DFT results

- amorphous Al<sub>2</sub>O<sub>3</sub> with fluorine, reconstructed, one impact of a neutral 5 eV H atom, impinging normally, impact parameters 1.32 Å (F, 0.7 Å above the top) and 1.45 Å (Al, 0.5 Å below the top), slab 0 K: r2SCAN molecular dynamics (remark: not checked against measurements; one trajectory, not a mean; a learned potential made the glass) number of the slab's bonds left broken 0.00